Calculated properties

| Compound | System | Functional | Remark | ΔE_rem (minimum over sites found, any ligands supplied by the surface) [eV] |
|---|---|---|---|---|
| initially bare NiAl(110), after adsorbing 26.0 O per nm² | removal of one surface atom as Ni(g), 0.92 nm² cell | r2SCAN+rVV10 | not checked against measurements; a rebuilt layer, which a real surface needn't reach; an upper bound | 5.95 |
| HBr-treated amorphous HfO2 (bare before treatment, 7.5 HBr/nm² adsorbed) | removal of one surface atom as H2O(g), 1.20 nm² slab cell | HSE06//r2SCAN+rVV10 | not checked against measurements; a rebuilt layer, which a real surface needn't reach; an upper bound; one patch of a glass that a learned potential made | 1.10 |
| initially clean Mo(110) after adsorption of 7.2 F atoms per nm² | removal of one surface atom as MoF6(g), 0.84 nm² slab cell | r2SCAN+rVV10 | not checked against measurements; an upper bound | 9.49 |
| initially bare Si0.5Ge0.5(100), with buckled dimers (p(2×2)), after adsorbing 6.5 HCl per nm² | removal of one surface atom as SiCl3(g), 1.23 nm² slab cell | RPBE//r2SCAN+rVV10 | not checked against measurements; a rebuilt layer, which a real surface needn't reach; an upper bound; one random arrangement of the alloy | 1.88 |
| silicon (111) surface, fully hydrogen-terminated with one H per top Si atom, after adsorbing 3.5 HF per nm² | removal of one surface atom as SiF3(g), 1.15 nm² slab cell | rev-vdW-DF2//r2SCAN+rVV10 | not checked against measurements; a rebuilt layer, which a real surface needn't reach; an upper bound | 3.25 |
| initially clean TiN(100) with 5.6 nm⁻² of N replaced, each by 2 O | removal of one surface atom as NO(g), 0.71 nm² slab cell | rev-vdW-DF2//r2SCAN+rVV10 | not checked against measurements; a rebuilt layer, which a real surface needn't reach; an upper bound | 7.90 |
| initially bare cubic TaN(100), after replacing 1.3 N per nm² by O | removal of one surface atom as NO(g), 0.77 nm² slab cell | rev-vdW-DF2//r2SCAN+rVV10 | not checked against measurements; a rebuilt layer, which a real surface needn't reach; an upper bound; r2SCAN+rVV10's magnetism here may be an artefact; the starting surface has a lower form | 7.43 |
| initially clean Cu(111) after adsorption of 13.7 Br atoms per nm² | removal of one surface atom as CuBr(g), 0.66 nm² slab cell | RPBE//r2SCAN+rVV10 | not checked against measurements; a rebuilt layer, which a real surface needn't reach; an upper bound | 2.05 |
| 4H-SiC(0001), with one OH on each top Si atom | removal of one surface atom as Si(g), 0.98 nm² slab cell | HSE06//r2SCAN+rVV10 | not checked against measurements; an upper bound; on the hexagonally stacked one of this polytype's two terraces | 11.65 |
| O-precovered Ru(0001) (θ_O = 0.25 ML, hcp hollows, 2×2) with Cl adsorbed at 11.9 atoms/nm² | removal of one surface atom as RuOCl4(g), 1.01 nm² slab cell | rev-vdW-DF2//r2SCAN+rVV10 | not checked against measurements; a rebuilt layer, which a real surface needn't reach; an upper bound; r2SCAN+rVV10's magnetism here may be an artefact | 2.83 |
| rearranged form of amorphous InGaZnO4 with OH, after adsorbing 3.4 HF per nm² | removal of one surface atom as GaF3(g), 1.16 nm² cell | HSE06//r2SCAN+rVV10 | not checked against measurements; a rebuilt layer, which a real surface needn't reach; an upper bound; one patch of a glass that a learned potential made | 3.76 |
| initially clean RuAl(110) after adsorption of 16.0 Cl atoms per nm² | removal of one surface atom as Ru(g), 1.00 nm² slab cell | rev-vdW-DF2//r2SCAN+rVV10 | not checked against measurements; a rebuilt layer, which a real surface needn't reach; an upper bound; r2SCAN+rVV10's magnetism here may be an artefact | 7.07 |
| α-Al2O3(0001) (initially bare) after replacement of 7.3 O/nm² with 2 F per O | removal of one surface atom as AlF3(g), 1.37 nm² slab cell | HSE06//r2SCAN+rVV10 | not checked against measurements; a rebuilt layer, which a real surface needn't reach; an upper bound | 2.94 |
| reconstructed hydroxylated hexagonal La2O3(0001) (OH-terminated) with 2.5 OH/nm² replaced by F | removal of one surface atom as LaF3(g), 1.20 nm² slab cell | HSE06//r2SCAN+rVV10 | not checked against measurements; an upper bound | 5.18 |
| initially bare (10-10) surface of wurtzite ZnO, with 1.5 nm⁻² O each replaced by 2 F | removal of one surface atom as ZnF2(g), 1.34 nm² slab cell | RPBE//r2SCAN+rVV10 | not checked against measurements; an upper bound | 2.14 |
| hydroxylated α-quartz SiO2(0001) with 9.7 geminal silanols per nm², after adsorption of 2.8 HF per nm² | removal of one surface atom as H2O(g), 1.44 nm² slab cell | RPBE//r2SCAN+rVV10 | not checked against measurements; an upper bound | 0.28 |
| hydroxylated anatase TiO2(001) with 4.7 singly coordinated OH per nm², after adsorbing 1.6 HCl per nm² | removal of one surface atom as H2O(g), 1.28 nm² slab cell | r2SCAN+rVV10 | not checked against measurements; an upper bound | 0.95 |
| rearranged form of amorphous Si3N4 with F and NH, after replacing 2.6 N per nm² by 3 F each | removal of one surface atom as SiF4(g), 1.16 nm² cell | RPBE//r2SCAN+rVV10 | not checked against measurements; a rebuilt layer, which a real surface needn't reach; an upper bound; one patch of a glass that a learned potential made | 1.65 |
| initially clean Al(111) after adsorption of 14.5 Br atoms per nm² | removal of one surface atom as AlBr3(g), 0.83 nm² slab cell | rev-vdW-DF2//r2SCAN+rVV10 | not checked against measurements; a rebuilt layer, which a real surface needn't reach; an upper bound | 0.26 |
| initially bare GaAs(110), after adsorbing 17.7 Cl per nm² | removal of one surface atom as GaCl3(g), 1.35 nm² cell | rev-vdW-DF2//r2SCAN+rVV10 | not checked against measurements; a rebuilt layer, which a real surface needn't reach; an upper bound | 0.83 |
| hydroxylated MgO(111), with 13.1 bridging OH per nm², after replacing 13.1 OH per nm² by Cl | removal of one surface atom as MgCl2(g), 0.92 nm² cell | r2SCAN+rVV10 | not checked against measurements; a rebuilt layer, which a real surface needn't reach; an upper bound | 3.03 |
| initially bare diamond(100), with symmetric dimers (2×1), after adsorbing 2.0 F per nm² | removal of one surface atom as CF2(g), 1.01 nm² cell | r2SCAN+rVV10 | not checked against measurements; an upper bound; its electronic state is in doubt; r2SCAN+rVV10's magnetism here may be an artefact | 8.18 |
| initially clean InP(110) after adsorption of 10.9 H atoms per nm² | removal of one surface atom as InH2(g), 1.47 nm² slab cell | r2SCAN+rVV10 | not checked against measurements; a rebuilt layer, which a real surface needn't reach; an upper bound | 3.95 |
| initially bare AlN(10-10), after adsorbing 4.3 HBr per nm² | removal of one surface atom as NH3(g), 0.93 nm² cell | r2SCAN+rVV10 | not checked against measurements; an upper bound | 6.14 |